Calculated properties

SrGa$_4$Al$_2$ in Immm, orthorhombic by r2SCAN meta-GGA -> Sr 4d contribution to N(E$_F$) in states per eV per Sr atom 0.51, Ga 4s contribution to N(E$_F$) in states per eV per Ga atom 0.037, Ga 4p contribution to N(E$_F$) in states per eV per Ga atom 0.21, Al 3p contribution to N(E$_F$) in states per eV per Al atom 0.20
Y$_3$Ir$_8$Zn in R3m, rhombohedral by r2SCAN meta-GGA -> Y 4d contribution to N(E$_F$) in states per eV per Y atom 0.53, Ir 5d contribution to N(E$_F$) in states per eV per Ir atom 1.04, Zn 3d contribution to N(E$_F$) in states per eV per Zn atom 0.006
Sc$_3$InO in Cmcm, orthorhombic by r2SCAN meta-GGA -> Sc 3d contribution to N(E$_F$) in states per eV per Sc atom 0.53, In 5s contribution to N(E$_F$) in states per eV per In atom 0.005, In 5p contribution to N(E$_F$) in states per eV per In atom 0.21, O 2p contribution to N(E$_F$) in states per eV per O atom 0.025
Ag$_6$SbF$_{12}$ in R-3, rhombohedral by r2SCAN meta-GGA -> Ag 4d contribution to N(E$_F$) in states per eV per Ag atom 0.76, Sb 5s contribution to N(E$_F$) in states per eV per Sb atom 0.006, Sb 5p contribution to N(E$_F$) in states per eV per Sb atom 0.005, F 2p contribution to N(E$_F$) in states per eV per F atom 0.15
Rh$_4$GaSb in Cmcm, orthorhombic by r2SCAN meta-GGA -> Rh 4d contribution to N(E$_F$) in states per eV per Rh atom 0.94, Ga 4s contribution to N(E$_F$) in states per eV per Ga atom 0.042, Ga 4p contribution to N(E$_F$) in states per eV per Ga atom 0.077, Sb 5s contribution to N(E$_F$) in states per eV per Sb atom 0.021, Sb 5p contribution to N(E$_F$) in states per eV per Sb atom 0.13
Ta$_6$Mo$_5$Si in Immm, orthorhombic by r2SCAN meta-GGA -> Ta 5d contribution to N(E$_F$) in states per eV per Ta atom 0.37, Mo 4d contribution to N(E$_F$) in states per eV per Mo atom 0.47, Si 3p contribution to N(E$_F$) in states per eV per Si atom 0.23
Sc$_3$CuN in Cmcm, orthorhombic by r2SCAN meta-GGA -> Sc 3d contribution to N(E$_F$) in states per eV per Sc atom 0.63, Cu 3d contribution to N(E$_F$) in states per eV per Cu atom 0.069, N 2p contribution to N(E$_F$) in states per eV per N atom 0.039
Zr2Al3C4 in P63/mmc by r2SCAN meta-GGA -> Zr 4d contribution to N(E$_F$) in states per eV per Zr atom 0.30, Al 3p contribution to N(E$_F$) in states per eV per Al atom 0.009, C 2p contribution to N(E$_F$) in states per eV per C atom 0.061
LaNi$_2$Pt in R-3m, rhombohedral by r2SCAN meta-GGA -> La 5d contribution to N(E$_F$) in states per eV per La atom 0.43, La 4f contribution to N(E$_F$) in states per eV per La atom 0.048, Ni 3d contribution to N(E$_F$) in states per eV per Ni atom 0.82, Pt 5d contribution to N(E$_F$) in states per eV per Pt atom 0.34
Pd$_2$Si in P4/nmm, tetragonal by r2SCAN meta-GGA -> Pd 4d contribution to N(E$_F$) in states per eV per Pd atom 0.080, Si 3p contribution to N(E$_F$) in states per eV per Si atom 0.17
Ce$_3$Cr$_2$N$_6$ in I4/mmm, tetragonal by r2SCAN meta-GGA -> Ce 5d contribution to N(E$_F$) in states per eV per Ce atom 0.20, Ce 4f contribution to N(E$_F$) in states per eV per Ce atom 1.07, Cr 3d contribution to N(E$_F$) in states per eV per Cr atom 1.01, N 2p contribution to N(E$_F$) in states per eV per N atom 0.15
simple hexagonal Sn by r2SCAN meta-GGA -> Sn 5s contribution to N(E$_F$) in states per eV per Sn atom 0.080, Sn 5p contribution to N(E$_F$) in states per eV per Sn atom 0.38
Hf$_5$B$_6$ in Cmmm, orthorhombic by r2SCAN meta-GGA -> Hf 5d contribution to N(E$_F$) in states per eV per Hf atom 0.55, B 2p contribution to N(E$_F$) in states per eV per B atom 0.080
ZrTiCS in P6$_3$mc, hexagonal by r2SCAN meta-GGA -> Zr 4d contribution to N(E$_F$) in states per eV per Zr atom 0.29, Ti 3d contribution to N(E$_F$) in states per eV per Ti atom 0.50, C 2p contribution to N(E$_F$) in states per eV per C atom 0.026, S 3p contribution to N(E$_F$) in states per eV per S atom 0.028
AgHf$_4$S$_8$ in F-43m, cubic by r2SCAN meta-GGA -> Ag 4d contribution to N(E$_F$) in states per eV per Ag atom 0.016, Hf 5d contribution to N(E$_F$) in states per eV per Hf atom 0.73, S 3p contribution to N(E$_F$) in states per eV per S atom 0.059
HoNiSi$_2$ in Cmcm, orthorhombic by r2SCAN meta-GGA -> Ho 5d contribution to N(E$_F$) in states per eV per Ho atom 0.46, Ni 3d contribution to N(E$_F$) in states per eV per Ni atom 0.31, Si 3p contribution to N(E$_F$) in states per eV per Si atom 0.19